First-principles data

rev-vdW-DF2 predicts that the reaction SiH3* → SiH2* + H* on Ru(10-11) (remark: this method missed its lab check) has a forward activation barrier from the adsorbed reactant of 0.05 eV.

rev-vdW-DF2 gives SiI(CH$_3$)$_2$(a) → Si(CH$_3$)$_2$(a) + I(a) on the Cu(111) facet (remark: this method missed its lab check; an adsorbate has partly split) a forward activation barrier from the adsorbed reactant of 0.01 eV.

RPBE//rev-vdW-DF2 gives HCOOH(a) → HCOO(a) + H(a) on the Mo(110) facet a forward activation barrier from the adsorbed reactant of 0.60 eV and a transition-state energy referenced to the vapor-phase reactant of -0.07 eV.

optB88-vdW//rev-vdW-DF2 gives the surface reaction RhCl(CO)$_2$(ads) → RhCl(CO)(ads) + CO(ads) on NH-covered Rh(111) (6.0 NH per nm²) (1.01 nm² cell) (remark: the same calculation in rev-vdW-DF2 missed its lab check on clean surfaces' barriers; the layer rearranges into a higher form than its reference, and a lower one may exist) a forward activation barrier from the adsorbed reactant of 0.38 eV, a transition-state energy referenced to the vapor-phase reactant of -2.77 eV and a ΔΔE_TS (covered − clean, each vs. gas phase) of 0.49 eV.

optB88-vdW//rev-vdW-DF2 gives CF$_3$C(O)O(a) → CF$_3$CO(a) + O(a) on the Ir(211) facet (remark: the same calculation in rev-vdW-DF2 missed its lab check) a forward activation barrier from the adsorbed reactant of 1.20 eV.